Computed values

1. Cs2GeCl4 (Pnma), no spin: r²SCAN+rVV10 computed band gap Eg 4.01 eV
2. V2W2O11 (Pbam): r2SCAN computed band gap Eg 2.19 eV
3. BiPb₂KSe₂S₂ (C2/m): HSE06 with spin-orbit coupling computed band gap Eg 0.79 eV
4. ThIn₂Br₆ (C2/c): HSE06 computed band gap Eg 3.53 eV
5. SnNb₂Ti₄B₁₀S₂ (P3̄m1): r2SCAN computed band gap Eg 0.00 eV
6. LaTeF (P4/nmm): r²SCAN+rVV10 computed band gap Eg 1.02 eV
7. ScS₂ (P1̄): HSE06 computed band gap Eg 2.47 eV
8. GaCa₄LiAs₂Te₃ (P2/m): HSE06 computed band gap Eg 0.96 eV
9. Zr3O3N2 (Cmcm): r²SCANh computed band gap Eg 4.01 eV
10. Hg₂BaS₃ (C2): HSE06 computed band gap Eg 3.11 eV
11. Al₂Ca₂₇Sr₁₃P₂₈ (P3): LAK computed band gap Eg 1.22 eV
12. Li₂SiS₃ (Cmc2₁): HSE06 computed band gap Eg 4.13 eV
13. HfPt3Ag2 (P4mm): r2SCAN computed band gap Eg 0.00 eV
14. K2NiF4-type MgRb₂F₄ (I4/mmm): r²SCAN+rVV10 computed band gap Eg 7.32 eV
15. HgBe₆H₁₂ (R3̄): HSE06 computed band gap Eg 4.47 eV
16. Al₅Na₃Se₈ (P422): HSE06 computed band gap Eg 2.82 eV